First-principles data

- ZrSi5N8 [I-4]: DFT (LDA) (remark: doubtful) CBM effective mass 1.12 m_e